{"formula": "alpha-quartz silicon(IV) oxide", "case": "(0001) surface plane, film thickness 5.5 Å", "xc": "PBEsol+D3(BJ)", "remark": "doubtful: it includes the strain energy of another functional's geometry", "surface energy [J/m²]": 2.44, "lab value": "SiO2 (quartz, P3121): mean surface energy = 0.78 J/m² (powder)"}
{"formula": "cristobalite-type germanium(IV) oxide", "sg": "P41212", "case": "(001) surface plane, film thickness 7.2 Å", "xc": "PET-MAD-S 1.6 (machine-learned potential)", "surface energy [J/m²]": 1.66}
{"formula": "orthorhombic Ge3 Pb1 Si2", "sg": "Imm2", "case": "(010) surface plane, film thickness 18.4 Å", "xc": "DFT (PBEsol)", "surface energy [J/m²]": 1.05}
{"formula": "B2NP", "sg": "R3m", "case": "(11-20) surface, 5.8 Å film", "xc": "DFT (PBEsol)", "remark": "doubtful: it includes the strain energy of another functional's geometry", "surface energy [J/m²]": 0.20}
{"formula": "KLaTiO4", "sg": "P4/nmm", "case": "(100) surface, 3.8 Å film", "xc": "DFT (r2SCAN)", "surface energy [J/m²]": 0.79}
{"formula": "HfZrO4", "sg": "Pmmn", "case": "(100) surface, 7.1 Å film", "xc": "rev-vdW-DF2", "remark": "doubtful: it includes the strain energy of another functional's geometry", "surface energy [J/m²]": 1.44}
{"formula": "gamma-TiCu", "sg": "P4/nmm", "case": "(100) surface, 9.4 Å film", "xc": "DFT (PBEsol)", "surface energy [J/m²]": 2.54}
{"formula": "fluorite-type AuGa2", "case": "(111) surface plane, film thickness 7.2 Å", "xc": "PET-OMat-S (machine-learned potential)", "surface energy [J/m²]": 0.48}
{"formula": "Cr3S4-type tricobalt tetraselenide", "case": "(001) surface plane, film thickness 15.8 Å", "xc": "SevenNet-0 (machine-learned potential)", "surface energy [J/m²]": 0.81}
{"formula": "FeTaO4", "sg": "P21/c", "case": "(001) surface, 5.1 Å film", "xc": "MACE-MPA-0 (machine-learned potential)", "remark": "not the ground state", "surface energy [J/m²]": 0.91}
{"formula": "Cd2SeTe", "sg": "P3m1", "case": "(11-20) surface, 6.8 Å film", "xc": "SevenNet-0 (machine-learned potential)", "surface energy [J/m²]": 0.17}
{"formula": "monoclinic ZrTa2C3 (zirconium tantalum carbide)", "sg": "P21/m", "case": "(100) surface plane, film thickness 5.5 Å", "xc": "r²SCAN+D3(BJ)-ATM", "remark": "doubtful: it includes the strain energy of another functional's geometry", "surface energy [J/m²]": 3.62}
{"formula": "tetragonal Pb4CdTe5 (lead cadmium telluride)", "sg": "I4/m", "case": "(110) surface plane, film thickness 21.2 Å", "xc": "DFT (r2SCAN)", "surface energy [J/m²]": 0.27}
{"formula": "GaAlN2", "sg": "Pmc21", "case": "(010) surface, 11.0 Å film", "xc": "DFT (PBE)", "surface energy [J/m²]": 1.63}
{"formula": "orthorhombic PtNiGe2 (platinum nickel germanide)", "sg": "Pmn21", "case": "(100) surface plane, film thickness 5.3 Å", "xc": "DFT (PBEsol)", "remark": "doubtful: it includes the strain energy of another functional's geometry", "surface energy [J/m²]": 1.58}
{"formula": "rhombohedral Mg2LaTaO6 (magnesium lanthanum tantalum oxide)", "sg": "R-3", "case": "(11-20) surface plane, film thickness 11.1 Å", "xc": "RPBE", "remark": "doubtful: it includes the strain energy of another functional's geometry", "surface energy [J/m²]": 0.56}
{"formula": "fcc Ir", "sg": "Fm-3m", "case": "(110) surface, 4.1 Å film", "xc": "optB88-vdW", "remark": "doubtful: it includes the strain energy of another functional's geometry", "surface energy [J/m²]": 3.12}
{"formula": "LiBC5", "sg": "Amm2", "case": "(010) surface, 15.3 Å film", "xc": "DFT (PBE)", "surface energy [J/m²]": 3.18}
{"formula": "monoclinic copper germanium sulphide", "sg": "Cc", "case": "(010) surface plane, film thickness 11.1 Å", "xc": "PET-OMAD-S (machine-learned potential)", "surface energy [J/m²]": 0.43}
{"formula": "baddeleyite-type hafnium(IV) oxide", "case": "(001) surface plane, film thickness 5.2 Å", "xc": "AM05", "remark": "doubtful: it includes the strain energy of another functional's geometry", "surface energy [J/m²]": 1.35}
{"formula": "orthorhombic Ge1 O4 Sn1", "sg": "Cmmm", "case": "(010) surface plane, film thickness 9.8 Å", "xc": "DFT (PBE)", "remark": "doubtful: it includes the strain energy of another functional's geometry", "surface energy [J/m²]": 0.99}
{"formula": "cubic Ni2GaAl intermetallic", "sg": "Fm-3m", "case": "(110) surface plane, film thickness 4.1 Å", "xc": "PET-MAD-S 1.6 (machine-learned potential)", "surface energy [J/m²]": 1.60}
{"formula": "tetragonal LaRhSi3 (lanthanum rhodium silicide)", "sg": "I4mm", "case": "(100) surface plane, film thickness 4.2 Å", "xc": "DFT (PBEsol)", "surface energy [J/m²]": 1.43}
{"formula": "fcc aluminium", "case": "(111) surface plane, film thickness 11.7 Å", "xc": "DFT (PBEsol)", "surface energy [J/m²]": 0.97, "lab value": "Al (Fm-3m): mean surface energy = 1.1 J/m² (300 K, approximate)"}